Computed values

- trigonal Si3P4 (space group P31c, #159): DD-r2SCANH theoretical bandgap energy 1.46 eV
- Al2Si2TeS (space group P2/m): r2SCAN+rVV10 mean nearest-neighbour (NN) distance of tellurium for a coordination number of 3 2.646 Å, mean nearest-neighbour (NN) distance of sulfur for a coordination number of 3 2.344 Å
- YRuIr (space group Imma), +3% biaxial strain in the (001) plane: HSE06 theoretical bandgap energy 0.00 eV
- trigonal BeS (space group P-3m1, #164): rVV10 (remark: without LO-TO splitting) top zone-centre optical mode 576 cm-1